First-principles data

Q: What does HSE06 give for GaGeMoO6 [P42nm]?
A: The electronic permittivity is 5.14, the refractive index is 2.27, the birefringence is 0.164, the reflectance below the gap is 0.151 and the electronic polarisability is 12.6 Å³ per formula unit.

Task: estimate the r²SCAN result for AgCu2TaS4 [P-42m] (at 300 K).
Answer: lattice thermal conductivity (a) 3.7 W/(m K), lattice thermal conductivity (b) 3.7 W/(m K) and lattice thermal conductivity (c) 2.6 W/(m K)